First-principles data

hexagonal Os (space group P63/mmc), H diffusing interstitially, highest saddle point on the [001] migration path, H adjacent to 3 Os by r2SCAN meta-GGA -> H Bader charge -0.21 e, volume of the H atom's Bader basin 2.3 Å^3
V_O+H complex in a-InZnO with In:Zn = 5:1, H attached to In (1.91 Å) and a second In (1.96 Å), 2.62 Å from the closest O, charge state q = 0 by r2SCAN meta-GGA (remark: a learned potential made the glass) -> H Bader charge -0.47 e
amorphous InGaZnO4 containing an H_i defect, 0 charge state, H–Zn bond length 1.76 Å, shortest H···O distance 2.40 Å by r2SCAN meta-GGA (remark: a learned potential made the glass) -> H Bader charge -0.17 e
an O vacancy holding one H in amorphous In-Ga-Zn oxide (In:Ga:Zn = 3:2:1), charge 0, with H bonded to In at 1.89 Å, In at 2.06 Å, In at 2.20 Å, and 2.48 Å from the nearest O by r2SCAN meta-GGA (remark: a learned potential made the glass) -> H Bader charge -0.51 e
cubic Si (space group Fd-3m), cleavage through a sheet of interstitial H in the (111) plane, hydrogen sheet concentration 7.8/nm², equivalent to 1 in each primitive planar cell, neutral supercell, to be split at an interlayer distance of 2.36 Å, H in the still intact crystal by r2SCAN meta-GGA (remark: the guests' form in the crystal is probably only metastable) -> H Bader charge -0.51 e, closest H-Si contact 1.739 Å, elongation along the sheet normal 0.95 Å
hexagonal Re (space group P63/mmc), H diffusing interstitially, highest saddle point on the [001] migration path, H adjacent to 3 Re by r2SCAN meta-GGA -> H Bader charge -0.36 e, volume of the H atom's Bader basin 2.7 Å^3
H_O (one H on an O site) in amorphous In-Ga-Zn oxide with In:Ga:Zn = 2:1:1, H attached to both Ga (1.73 Å) and In (1.91 Å), 2.58 Å from the closest O, charge state q = 0 by r2SCAN meta-GGA (remark: a learned potential made the glass) -> H Bader charge -0.42 e
V_O+H complex in a-InGaO with In:Ga = 1:2, H attached to In (1.79 Å) and a second In (2.27 Å), 2.29 Å from the closest O, charge state q = 0 by r2SCAN meta-GGA (remark: a learned potential made the glass) -> H Bader charge -0.40 e
hexagonal TaB2 (space group P6/mmm), point defect H(i), lowest-energy site, H coordinated by 2 B and 3 Ta by r2SCAN meta-GGA (remark: the real crystal is probably full of vacancies, unlike this ideal one) -> H Bader charge -0.45 e, volume of the H atom's Bader basin 2.9 Å^3
H_O (one H on an O site) in amorphous In-Ga-Zn oxide with In:Ga:Zn = 1:3:6, H attached to both Ga (1.56 Å) and Zn (1.98 Å), 2.17 Å from the closest O, charge state q = 0 by r2SCAN meta-GGA (remark: a learned potential made the glass) -> H Bader charge -0.43 e
H_O (one H on an O site) in amorphous In-Ga-Zn oxide with In:Ga:Zn = 2:3:1, H attached to both Zn (1.69 Å) and Ga (1.76 Å), 2.56 Å from the closest O, charge state q = 0 by r2SCAN meta-GGA (remark: a learned potential made the glass) -> H Bader charge -0.48 e
hexagonal TaN (space group P-6m2), point defect H(i), lowest-energy site, H coordinated by 3 Ta and 6 N by r2SCAN meta-GGA -> H Bader charge -0.46 e, volume of the H atom's Bader basin 3.3 Å^3
cubic Al3Sc (space group Pm-3m), H trapped at a vacancy of Al, H with 1 Al and 2 Sc neighbors by r2SCAN meta-GGA -> H Bader charge -0.79 e, volume of the H atom's Bader basin 8.5 Å^3
Ti2CN (space group I41/amd), H trapped at a vacancy of C, H next to 6 Ti, one N atom moved from its own site to a site of C by r2SCAN meta-GGA -> H Bader charge -0.74 e, volume of the H atom's Bader basin 7.5 Å^3
V_O+H complex in a-GaZnO with Ga:Zn = 1:1, H attached to Ga (1.66 Å) and a second Ga (1.83 Å), 2.61 Å from the closest O, charge state q = 0 by r2SCAN meta-GGA (remark: a learned potential made the glass) -> H Bader charge -0.44 e
orthorhombic TiSi2 (space group Cmcm), H trapped at a vacancy of Si, minimum-energy Si position, H coordination: 3 Ti + 3 Si by r2SCAN meta-GGA -> H Bader charge -0.48 e, volume of the H atom's Bader basin 5.6 Å^3
orthorhombic Mo2C (space group Pbcn), H trapped at a vacancy of C, hydrogen with 6 Mo in its first coordination shell by r2SCAN meta-GGA -> H Bader charge -0.51 e, volume of the H atom's Bader basin 3.7 Å^3
interstitial H in amorphous In-Ga-Zn oxide (In:Ga:Zn = 1:2:1), charge 0, with H bonded to Zn at 1.60 Å, and 2.30 Å from the nearest O by r2SCAN meta-GGA (remark: a learned potential made the glass) -> H Bader charge -0.13 e
one hydrogen atom introduced into the amorphous Ni50Zr50 structure, saddle point that sets the percolation threshold energy in one cell, nearby Zr at 1.93, 1.96 and 1.97 Å by r2SCAN meta-GGA (remark: a learned potential made the glass) -> net Bader charge of the hydrogen atom -0.69 e, approximate partial volume of H 2.6 Å^3, maximum host-atom displacement (Ni atom) 0.26 Å
hydrogen interstitial defect in a-In-Zn-O, In/Zn = 1/5, H attached to Zn (1.74 Å) and a second Zn (2.23 Å), 2.25 Å from the closest O, charge state q = 0 by r2SCAN meta-GGA (remark: a learned potential made the glass) -> H Bader charge -0.15 e
hexagonal Hf (space group P63/mmc), point defect H(i), a further low-energy defect structure, 6 Hf adjacent to the H atom, which lies 2.23 Å from the closest ideal Hf site by r2SCAN meta-GGA -> H Bader charge -0.71 e, volume of the H atom's Bader basin 5.9 Å^3
trigonal Ta2C (space group P-3m1), H diffusing interstitially, rate-limiting transition state for 3D diffusion, H adjacent to 1 C by r2SCAN meta-GGA -> H Bader charge -0.24 e, volume of the H atom's Bader basin 2.5 Å^3
Ge (space group Fd-3m), cleavage through a sheet of interstitial H in the (111) plane, 3.58 H per nm² or 1 per 2 primitive cells of the plane, neutral cell, cut between atomic planes 2.46 Å apart, with H in the crystal before cleaving by r2SCAN meta-GGA -> H Bader charge -0.29 e, closest H-Ge contact 1.71 Å, μ(H) 0.00 μ_B, elongation along the sheet normal 0.41 Å
cubic W (space group Pm-3n), point defect H(i), a further low-energy defect structure, 4 W adjacent to the H atom, which lies 1.79 Å from the closest ideal W site by r2SCAN meta-GGA -> H Bader charge -0.50 e, volume of the H atom's Bader basin 3.3 Å^3